First-principles data

At the hybrid DFT (HSE06) level, the C_{i}–P_{Si} pair in 4H-silicon carbide [P63mc, hexagonal] (4H polytype, charge 0, spin 1/2, on the hexagonal site of Si, about Cs symmetry, nucleus: C with 1 C at 1.40 Å and 3 Si at 1.83 to 1.88 Å, 1.4 Å from the atom with the most spin) shows a principal ¹³C hyperfine coupling constant of smallest magnitude of -15.7 MHz, a principal ¹³C hyperfine coupling constant of intermediate magnitude of -18.2 MHz, a principal ¹³C hyperfine coupling constant of largest magnitude of 19.7 MHz and a core-polarization contribution to the ¹³C isotropic hyperfine coupling constant of -12.1 MHz.
According to DFT (r2SCAN), a Ga atom (bonded to 4 O; 3.61 Å from the defect) at an O vacancy holding one H (charge -1; as H on metal; the missing O was bonded to 3 In and 1 Zn; nearest metals In at 1.7 Å, Zn at 2.0 Å, In at 2.5 Å, In at 2.7 Å and In at 2.8 Å) in low-density a-InGaZnO4 (ρ = 5.53 g/cm³) (remark: such values missed their lab check; a learned potential made the glass; it may ionize in a larger cell; metals trap two of the electrons, and in HSE06 such forms are almost never as stable as charge +1) has a C_Q(⁷¹Ga) of 13.4 MHz and an asymmetry parameter of the nuclear quadrupole interaction of 0.81.
At the r2SCAN+rVV10 level, tetragonal (P42/nmc) ZrO2 with Si on 18.8% of the cation sites (stress-free, one quasi-random Zr26Si6O64 cell) (remark: the tetragonal cell is distorted, and is tetragonal only on average) shows an average effective coordination number of Si of 4.1, a mean bond length of silicon atoms of 1.678 Å, an average effective coordination number of Zr of 6.3, a mean bond length of zirconium atoms of 2.129 Å, an average effective coordination number of O of 2.4 and a mean bond length of oxygen atoms of 1.961 Å.
At the a collision-limit estimate on ωB97M-V//PBE0-D3(BJ) level, the gas-phase reaction [MoOF4]2 → 2 MoOF4 (remark: not checked against measurements; at the collision or kT/h limit) shows a common logarithm of an upper bound on the high-pressure-limit rate constant in s⁻¹ at 300 °C of 13.1 and a common logarithm of an upper bound on the high-pressure-limit rate constant in s⁻¹ at 400 °C of 13.1.
At the B3LYP-D4/C-PCM level, the fourth transition state in the aqueous cleavage of the Si-N bond of Si(NH2)3-NHSiH3 (a cluster model of silicon nitride) by HF with HCl (3 further explicit waters, etchant at 1 mol/L, its parts already together, associative path; at this point: H transfer) shows a Si(central)–N(leaving) bond length of 1.883 Å and an abs(ν_imag) of 469 cm-1.
At the ωB97M-V//ωB97X-D3(BJ) level, the ionizing collision of an electron with a free CF2ClBr molecule producing CF2Cl + Br⁺ + 2e shows a 0 K thermochemical limit for the reaction of 14.45 eV.
At the ωB97X-D3(BJ) level, the gas-phase reaction RuO4 + cyclo[NHSiH2NHSiH2] → RuO3(cyclo[NSiH2NHSiH2])(OH) (second reactant: a molecular model of a silazane ring of two Si; surface modeled: silicon nitride) (remark: a structure keeps a stray imaginary mode; a species has a lower, rearranged form) shows an entropy of reaction at 298 K and 1 bar of -158.8 J/(mol K) and a change in zero-point energy on reaction of 7.1 kJ mol⁻¹.
At the r2SCAN+rVV10//rev-vdW-DF2 level, the elementary step SiFI2* + * → SiFI* + I* on NiSi2(111) with Si termination (remark: not checked against measurements) shows a ΔrE for separately adsorbed species of 0.00 eV.
According to r2SCAN on r2SCAN+rVV10 geometries, a C atom (in C5H2F6O2; bonded to 3 F and C; one of 2 alike) of reacted hexafluoroacetylacetone (enol) (inserted into a surface Si-Si bond) on OH- and H-passivated Si(100)-2×1 (one of each per dimer, OH lining one side of the row and H the other) (coverage 0.85 per nm²) (remark: other products may be lower) has an atoms-in-molecules (AIM) charge on C in the ground state of 1.85 e and an initial-state C 1s CLS range over like atoms (max − min) of 0.06 eV.
According to transition-state theory on optB88-vdW//r2SCAN+rVV10, Hf(NO3)4 adsorbed on a-Si3N4 with an areal density of 4.3 per nm² for NH2 and 4.3 per nm² for NH (1.16 nm² cell) (remark: not checked against measurements; one patch of a glass that a learned potential made; the slab has a lower form) has an Arrhenius activation energy of molecular desorption at 250 °C of 1.77 eV, a 150 °C rate constant for desorption as the intact molecule, as log10(k/s⁻¹) of -1.5, a 250 °C rate constant for desorption as the intact molecule, as log10(k/s⁻¹) of 2.6, a 350 °C rate constant for desorption as the intact molecule, as log10(k/s⁻¹) of 5.3 and a 450 °C rate constant for desorption as the intact molecule, as log10(k/s⁻¹) of 7.2.
At the LC-ωPBE-D3(BJ)/SMD//B3LYP-D4 level, the aqueous cleavage of the Sn-O bond of Sn(OH)3-OIn(OH)2(H2O) (a cluster model of an oxide of In, Ga, Zn or Sn, such as IGZO or ITO) by F⁻ (3 further explicit waters, etchant at 1 mol/L, a path on which the metal first binds the new group) (remark: this method missed its lab check; includes the metal's uptake of water; the metal may hold too few waters; forms with a further bridge, which can be much lower, were left out) shows a Gibbs free energy of association of the separated reactants into the reactant complex at 25 °C of -42.3 kJ mol⁻¹, a Gibbs free energy of the first transition state (Sn-F bond formation) relative to the separated reactants at 25 °C of -20.4 kJ mol⁻¹, a relative Gibbs energy ΔG of the intermediate (bond uncleaved, incoming non-water group bound to the metal, 25 °C, separated reactants as zero) of -79.2 kJ mol⁻¹, a ΔG of TS2 vs. separated reactants (Sn–O cleavage, 25 °C) of -40.0 kJ mol⁻¹ and a ΔG of the product complex vs. separated reactants (25 °C) of -45.5 kJ mol⁻¹.
At the r2SCAN+rVV10 level, 1,2,4-triazole adsorbed on amorphous HfO2 with 6.7 OH per nm² (coverage 0.84 per nm², intact) (remark: one small patch, and a learned potential made the glass) shows a deformation energy of the substrate of 0.27 eV, an adsorbate distortion energy of 0.03 eV, an interaction term of the adsorption energy, with adsorbate and surface in their deformed geometries of -1.81 eV and a nonlocal dispersion component of E_ads of -0.45 eV.
According to optB88-vdW//rev-vdW-DF2, dissociation of adsorbed H2 into 2 adsorbed H atoms on Mo(321) at a C precoverage of 7.2 nm⁻² (1.11 nm² cell) (remark: the same calculation in rev-vdW-DF2 missed its lab check on clean surfaces' barriers; the surface itself rearranges) has an activation energy (Ea) relative to the adsorbed reactant state of 0.10 eV, a reverse barrier height, Eb,rev, from products at infinite separation on the surface of 0.80 eV and a TS energy vs. gas-phase reactant of -0.36 eV.
At the DFT (PBEsol) level, chemical (antisite) disorder in AlPt [P213, cubic] (long-range order parameter 0.75, where 1 is ordered and 0 random) shows a theoretical density of 12.4 g/cm³ and a ΔV/V0 vs. the defect-free crystal with equal site count (uncertainty ≥ 0.5 percentage points) of 2.9 %.
According to PBEsol + Boltzmann transport, bcc W(110) with an ordered adlayer of one O atom per primitive surface cell (primitive surface cell) (remark: the same calculation in r2SCAN missed its lab check; the layer's order was imposed; the layer has no moiré or disorder to scatter from) has a 1 − p, with p the Fuchs specularity parameter (0 for specular reflection) of 0.101, a current-direction-averaged slope of film resistivity versus inverse thickness per surface, thick-film limit of 1.36 μΩ cm nm, a thickness-normalized surface resistivity contribution, Δρ·t per surface, thick film, [001] current direction of 1.38 μΩ cm nm and a thickness-normalized surface resistivity contribution, Δρ·t per surface, thick film, [1-10] current direction of 1.34 μΩ cm nm.
At the PBEsol + Landauer transport level, the hcp-Ru asymmetric 22° (10 -9 -1 7)/(5 -11 6 7) grain boundary with C impurities (lowest arrangement found, 3.37 solute atoms per nm²) (remark: the same calculation in r2SCAN missed its lab check on pure metals' clean boundaries) shows an excess specific resistance relative to the clean boundary of -0.011 fΩ m², an AR of 0.656 fΩ m², a mean electron reflectivity seen from the (10 -9 -1 7) grain of 50.3 %, a mean electron reflectivity seen from the (5 -11 6 7) grain of 51.5 % and a Landauer G/A of 0.7758 ×10¹⁵ S/m².
According to DFT (PBEsol), Sc,Nb-codoped polar orthorhombic Hf0.5Zr0.5O2 (Pca2₁) with 12.5% Sc and 12.5% Nb on the cation sites (stress-free, one quasi-random Hf12Zr12Sc4Nb4O64 cell) (remark: not checked against measurements) has a unit-cell parameter a of 5.224 Å, a unit-cell edge b of 5.004 Å and a c of 5.035 Å.
At the hybrid DFT (HSE06) level, a V_O in an m-HfO2(010) stack with Mo(110) electrodes on both sides and 5.6 excess O/nm² (1.9 Å from the electrode's outer plane at interface 1, at a site bonded to 2 Hf + 1 Mo, 9.4×10¹³ per cm²) (remark: one site in one model; not checked against measurements) shows an E_form (EF = electrode Fermi level, μ referenced to molecular O2) of 4.67 eV, an O scavenging energy, site to electrode interstitial (negative if favorable) of 4.16 eV and a ΔE_seg of O from this site to the nearer interface (negative = favourable) of 0.98 eV.
At the PBE0-D3(BJ)/SMD//B3LYP-D4 level, hydrolytic cleavage of the silicon–oxygen bond of the low-k organosilicate model compound Si(CH3)3-OSiH3 by H3O⁺ in aqueous acid (3 further explicit waters, etchant at 1 mol/L, direct path with no adduct) (remark: this method missed its lab check; probably too high, as the hydronium must stay beside the bond) shows a largest free energy barrier at 25 °C measured from the reactants or any preceding minimum of 98.8 kJ mol⁻¹ and a log10 of the pseudo-first-order Eyring rate constant per bond in s⁻¹ at 25 °C and 1 mol/L etchant of -4.5.
According to PBE0-D3(BJ)/SMD//B3LYP-D4 with 12 explicit outer waters, [MoCl3(OH)(H2O)2](aq) + H⁺(aq) + Cl⁻(aq) = [MoCl4(H2O)2](aq) + H2O (remark: not checked against measurements, and ωB97M-V/SMD's mean absolute error on binding constants is 1.8 log units) has a log K at 25 °C of -5.0.
According to ωB97M-V/SMD//B3LYP-D4, the first TS in the Si-O bond-breaking reaction of H2F3⁻(aq) with the SiO2 model cluster Si(OH)3-OSiH3 (3 further explicit waters, etchant at 1 mol/L, associative path; at this point: Si-F forms and H transfer) has a Wiberg index of the scissile Si–O bond to the leaving group of 0.71, an intrinsic atomic orbital (IAO) charge on the Si center of 1.92 e, an IAO atomic charge on the departing O atom of -1.02 e and a Si-F Wiberg bond order (forming bond) of 0.21.
At the CCSD(T)//ωB97X-D3(BJ) level, the gas-phase dissociative ionization e⁻ + SnMe3F → SnMe2F⁺ + CH3 + 2 e⁻ (remark: not checked against measurements) shows a 0 K thermochemical limit for the reaction of 10.09 eV.
At the B2GP-PLYP-D3(BJ)//ωB97X-D3(BJ) level, the gas-phase dissociative ionization e⁻ + Rh(acac)(C4H6) → Rh(C4H6) + acac⁺ (rearranged) + 2 e⁻ (acac: acetylacetonato, ligand: butadiene) (remark: not checked against measurements) shows a 0 K thermochemical limit for the reaction of 13.00 eV.
According to r2SCAN+rVV10, a surface C atom (bonded to 3 H, and to N of the adsorbate; 2.4 Å above the adsorbate-free surface's top heavy atom) beside reacted NF3 (split into CH3F2N (with CH3 from the slab, with no bond to the surface) and F (on Si)) on SiO2 (amorphous, Si-CH3 coverage 4.1 nm⁻²) (coverage 0.69 per nm²) (remark: one small patch, and a learned potential made the glass; other products may be lower) has a bond length d(C-H) of 1.09 Å and a d(C–N_ads) of 1.46 Å.
According to hybrid DFT (HSE06), B2 AgZn (remark: not checked against measurements) has a total Fermi surface area, summed over both spins of 37.4 Å⁻², an average carrier speed at the Fermi level of 17.1 ×10⁵ m/s and a density of states at the Fermi level of 0.212 states/(eV atom).
At the optB88-vdW//r2SCAN+rVV10 level, MoCl5 adsorbed on a full inhibitor layer of ethanethiol (bound by EtSH + OH* → C2H5S* + H2O; 4.5 per nm²), less one molecule per cell, on amorphous Al2O3 with 7.2 OH per nm² (1.11 nm² cell) (remark: not checked against measurements; one patch of a glass that a learned potential made; the slab has a lower form) shows a molecular adsorption energy (negative if bound) of -1.55 eV.
According to PBE0-D3(BJ)//ωB97X-D3(BJ), electron-impact ion-pair formation from gas-phase RuHCl2 giving RuCl2⁺ and H⁻ (remark: not checked against measurements) has a 0 K thermochemical limit for the reaction of 11.31 eV.
At the scalar-relativistic r2SCAN level, the Li–Sr pair (neutral atoms, isolated) (lowest electronic state found, positive if the Sr end is positive) shows a net electric dipole at a pair distance of 1.4 Å of 4.31 D, a net electric dipole at a pair distance of 1.5 Å of 4.18 D, a net electric dipole at a pair distance of 1.6 Å of 4.01 D, a net electric dipole at a pair distance of 1.8 Å of 1.40 D, a net electric dipole at a pair distance of 2 Å of 0.90 D and a net electric dipole at a pair distance of 2.2 Å of 0.70 D.
According to hybrid DFT (HSE06), the point defect Ce_{Zr} in ZrO2 (zirconia) [Pca21, orthorhombic] (remark: less sure for a partly filled d or f shell; the host's gap may be too narrow; not checked against measurements) has an ε(0/-1) − Ev of 3.40 eV and an Ec − ε(0/-1) of 2.12 eV.
According to DFT (r2SCAN), SiGe (F-43m) with B on 3.12% of the Si sites (7.3×10²⁰ cm⁻³) (ordered alloy, periodic array of neutral dopants, at the undoped r2SCAN lattice, no spin-orbit coupling) (remark: not checked against measurements) has an energy difference between the valence band edge and the Fermi level (Ev − EF) of 0.295 eV and a CBM position above EF of 1.055 eV.
According to rev-vdW-DF2//r2SCAN+rVV10, TiCl4/m-WO3(001) (clean surface) (coverage 0.92 per nm², intact) (remark: not checked against measurements) has an E_slab+ads − E_slab − E_ads,free of -0.85 eV.
At the optB88-vdW//rev-vdW-DF2 level, the reaction AlI2* → AlI* + I* on Cu(111) (remark: the same calculation in rev-vdW-DF2 missed its lab check; the saddle has no imaginary mode on a rigid slab; the top lies below the separated reactants or products) shows an activation energy (Ea) relative to the adsorbed reactant state of -0.01 eV.